Q: What does PET-OMat-S (machine-learned potential) give for ordered Mg0.2Hg0.8S0.2Se0.8 (R3m, No. 160) (remark: without LO-TO splitting)?
A: The top optical phonon is 277 cm-1.

Q: What does GGA-PBEsol give for Ni4Cu5 (I4/mmm, No. 139) (remark: without LO-TO splitting)?
A: The top optical phonon is 267 cm-1.

Q: What does MACE-MPA-0 (machine-learned potential) give for ordered SrSn0.5Ge0.5P2 (I-4, No. 82) (remark: without LO-TO splitting)?
A: The top optical phonon is 367 cm-1.

Q: What does GGA-PBEsol give for Ba2Al2O5 (P4/mmm, No. 123) (remark: without LO-TO splitting)?
A: The top optical phonon is 799 cm-1.